First-principles data

Within RPBE, a single P adatom on bare TiN(100) (remark: the same calculation in r2SCAN+rVV10 missed its lab check on barriers; the program warned about an electronic state) is found to have an adatom migration barrier for hopping in the most favourable direction of 1.194 eV.
Within RPBE, a single Rh adatom on bare TiC(100) (remark: the same calculation in r2SCAN+rVV10 missed its lab check on barriers) is found to have an adatom migration barrier for hopping in the most favourable direction of 0.223 eV.
Within RPBE, a single ruthenium adatom on one pseudomorphic layer of Ru on Mo(110) (remark: not checked against measurements; a lower route may have been missed; it may sink or react before it hops; probably depends on the cell's size; the added element's arrangement is assumed) is found to have an adatom migration barrier for hopping in the most favourable direction of 1.106 eV, a hopping diffusion barrier along the second easiest direction of 1.108 eV and an exchange-mechanism migration barrier of the adatom at the surface of 0.263 eV.
a single W adatom on Cu(111) was studied in RPBE (remark: the same calculation in r2SCAN+rVV10 missed its lab check on barriers), where its adatom migration barrier for hopping in the most favourable direction equals 0.013 eV.
an isolated Ru adatom on Ta(110) with 25% Zr in the top layer was studied in PBEsol (remark: not checked against measurements; the added element's arrangement is assumed), where its adatom migration barrier for hopping in the most favourable direction equals 1.341 eV.
Within PBEsol, an isolated Cu adatom on Ru(0001) with 25% Si in the top layer (remark: not checked against measurements; the added element's arrangement is assumed) is found to have an adatom migration barrier for hopping in the most favourable direction of 0.197 eV.
Co_1 on clean GaAs(110) was studied in r2SCAN+rVV10 (remark: this method missed its lab check on barriers; it lies within the top layers, so is no ordinary adatom; assumes that the spin changes freely along the path), where its adatom migration barrier for hopping in the most favourable direction equals 0.475 eV and its hopping diffusion barrier along the second easiest direction equals 1.312 eV.
Within r2SCAN+rVV10, a single Mo adatom on a 1-ML pseudomorphic Pd overlayer on W(110) (remark: not checked against measurements; functionals disagree on its spin; the added element's arrangement is assumed) is found to have an adatom migration barrier for hopping in the most favourable direction of 0.250 eV.
Within r2SCAN+rVV10, an isolated Nb adatom on Co(0001) (remark: this method missed its lab check on barriers) is found to have an adatom migration barrier for hopping in the most favourable direction of 0.199 eV.
an isolated B adatom on Ag(111) was studied in r2SCAN+rVV10 (remark: this method missed its lab check on barriers), where its adatom migration barrier for hopping in the most favourable direction equals 0.051 eV.
a single rhodium adatom on one pseudomorphic layer of Rh on Ir(111) was studied in PBEsol (remark: not checked against measurements; functionals disagree on its spin; the added element's arrangement is assumed), where its adatom migration barrier for hopping in the most favourable direction equals 0.163 eV.
an isolated Mo adatom on Rh(111) was studied in r2SCAN+rVV10 (remark: this method missed its lab check on barriers; the slab's magnetism may be an artefact), where its adatom migration barrier for hopping in the most favourable direction equals 0.437 eV.
Within rev-vdW-DF2, a single Mo adatom on monolayer MoS2 under 1.5% of biaxial tension (remark: the same calculation in r2SCAN+rVV10 missed its lab check on barriers; the adatom is metastable, as it's lower once it enters or rearranges the surface; assumes that the spin changes freely along the path) is found to have an adatom migration barrier for hopping in the most favourable direction of 0.692 eV.
a graphene-supported single W adatom was studied in r2SCAN+rVV10 (remark: this method missed its lab check on barriers; functionals disagree on its spin), where its adatom migration barrier for hopping in the most favourable direction equals 0.007 eV.
Within PBEsol, a single Cu adatom on bare rutile TiO2(110) (remark: the same calculation in r2SCAN+rVV10 missed its lab check on barriers; depends on the slab's thickness) is found to have an adatom migration barrier for hopping in the most favourable direction of 0.497 eV and a hopping diffusion barrier along the second easiest direction of 1.350 eV.
one S adatom on pristine θ-TaN(0001) with Ta termination was studied in r2SCAN+rVV10 (remark: this method missed its lab check on barriers; the slab's magnetism may be an artefact), where its adatom migration barrier for hopping in the most favourable direction equals 0.705 eV.